DFT results

FeMn₂Pt [F4̄3m] by SevenNet-0 (machine-learned potential) -> wavenumber of the lowest-lying optical phonon at the Brillouin zone centre (negative if imaginary) 123.4 cm-1
ordered AlTe₀.₅Se₀.₅ [R3m] by LDA -> wavenumber of the lowest-lying optical phonon at the Brillouin zone centre (negative if imaginary) 54.50 cm-1